Calculated properties

LDA predicts that As substituting for Sn (site 1 of 2) in Ag5HgSn2 [Pm] (1 in 8) has an electronic density of states near the Fermi level (within about 0.4 eV) of 0.279 states/eV per atom. r2SCAN gives Ag substituting for Co in CoNiAl2 [Fm-3m] (1 in 8) an electronic density of states near the Fermi level (within about 0.4 eV) of 0.275 states/eV per atom, a DOS spin polarization near EF of 6.68 %, a cell spin magnetic moment of 9.257 Bohr magnetons and a maximum atom-resolved spin moment of 1.200 Bohr magnetons. PBEsol gives bismuth replacing tin (Bi_Sn) (next to 2 C) in monoclinic SnSi2CGe2 [Cm, No. 8] (16.7% Bi doping) an electronic density of states near the Fermi level (within about 0.4 eV) of 0.218 states/eV per atom. LDA gives aluminum replacing silicon (Al_Si) in rock-salt carborundum (6.25% Al doping) (remark: doubtful) an electronic density of states near the Fermi level (within about 0.4 eV) of 0.161 states/eV per atom. PBEsol gives a neutral Ge-on-Rh antisite in B20 RhGe [P213] (32-atom cell) an electronic density of states near the Fermi level (within about 0.4 eV) of 0.398 states/eV per atom. PBEsol predicts that a neutral vacant carbon site (Va_C) (next to 2 Ta and 4 V) in tetragonal VTa2C3 [I4/mmm, No. 139] (30-atom supercell) has an electronic density of states near the Fermi level (within about 0.4 eV) of 0.424 states/eV per atom. PBEsol gives a neutral native antimony interstitial (Sb_i) in half-Heusler MnIrSb (24-atom supercell) an electronic density of states near the Fermi level (within about 0.4 eV) of 0.481 states/eV per atom, a DOS spin polarization near EF of 25.63 %, a cell spin magnetic moment of 27.98 Bohr magnetons and a maximum atom-resolved spin moment of 3.525 Bohr magnetons. r2SCAN predicts that Al substituting for Zn (site 3 of 3) in CdZn5 [P-6m2] (1 in 20) has an electronic density of states near the Fermi level (within about 0.4 eV) of 0.265 states/eV per atom. LDA gives a neutral silicon-on-nickel antisite (Si_Ni) in β1-trinickel silicide (32-atom supercell) an electronic density of states near the Fermi level (within about 0.4 eV) of 0.507 states/eV per atom. LDA gives V substituting for Ta in TaNbN2 [P-6m2] (25% V) an electronic density of states near the Fermi level (within about 0.4 eV) of 0.222 states/eV per atom. r2SCAN+SOC gives TaW2Mo2C5 [P3m1] an electronic density of states near the Fermi level (within about 0.4 eV) of 0.280 states/eV per atom. PBEsol gives a neutral N vacancy in VWN2 [Imm2] (32-atom cell) an electronic density of states near the Fermi level (within about 0.4 eV) of 0.438 states/eV per atom. r2SCAN gives hexagonal Pt2Si3 [P63/mmc, No. 194] an electronic density of states near the Fermi level (within about 0.4 eV) of 0.248 states/eV per atom. r2SCAN gives Pd substituting for Cu in Co2Cu [P2/m] (25% Pd) an electronic density of states near the Fermi level (within about 0.4 eV) of 0.822 states/eV per atom, a DOS spin polarization near EF of -66.61 %, a cell spin magnetic moment of 15.17 Bohr magnetons and a maximum atom-resolved spin moment of 1.967 Bohr magnetons. PBEsol predicts that tetragonal FeNi3 [I4/mmm, No. 139] has an electronic density of states near the Fermi level (within about 0.4 eV) of 0.986 states/eV per atom, a DOS spin polarization near EF of -52.78 % and a maximum atom-resolved spin moment of 2.742 Bohr magnetons. When FeNi3 (Cu3Au type, Pm-3m) is measured, the ordered moment is 2.99 μB (for Fe, ordered state). r2SCAN+D3(BJ) gives hafnium on a lattice site (Hf_Ti) (14-fold site) in orthorhombic titanium [Cmmm, No. 65] (4.17% Hf-doped, under +3% (10-10) epitaxial strain) an electronic density of states near the Fermi level (within about 0.4 eV) of 1.006 states/eV per atom. r2SCAN+SOC gives molybdenum replacing niobium (Mo_Nb) in AlNb2C MAX phase [P63/mmc, No. 194] (1 in every 16 substituted) an electronic density of states near the Fermi level (within about 0.4 eV) of 0.351 states/eV per atom. PBEsol predicts that a neutral vacant tantalum site (Va_Ta) in tetragonal Al6TaTi [P4/mmm, No. 123] (32-atom supercell) has an electronic density of states near the Fermi level (within about 0.4 eV) of 0.322 states/eV per atom. PBEsol predicts that a neutral vacant carbon site (Va_C) (next to 6 Hf) in rhombohedral WHf3C4 [R-3m, No. 166] (32-atom supercell) has an electronic density of states near the Fermi level (within about 0.4 eV) of 0.260 states/eV per atom. PBEsol gives ZnAg5Sb2 [Cm] (close pair) an electronic density of states near the Fermi level (within about 0.4 eV) of 0.297 states/eV per atom. PBEsol gives hexagonal Nb2V3TaN6 [P-6, No. 174] an electronic density of states near the Fermi level (within about 0.4 eV) of 0.258 states/eV per atom and a ΔE_mix vs. P-62m Ta2NbN3 and P-62m V2NbN3 of -3.661 meV per atom. PBEsol predicts that a neutral Ti vacancy in TiVGe4 [F222] (36-atom cell) has an electronic density of states near the Fermi level (within about 0.4 eV) of 0.456 states/eV per atom. PBEsol predicts that arsenic replacing silicon (As_Si) in CaF2-type nickel disilicide (1 in every 16 substituted) has an electronic density of states near the Fermi level (within about 0.4 eV) of 0.285 states/eV per atom. PBEsol predicts that trigonal Nb2VTa3N6 [P31m, No. 157] has an electronic density of states near the Fermi level (within about 0.4 eV) of 0.159 states/eV per atom and a ΔE_mix vs. P-62m Ta2NbN3 and P-62m V2NbN3 of 1.212 meV per atom.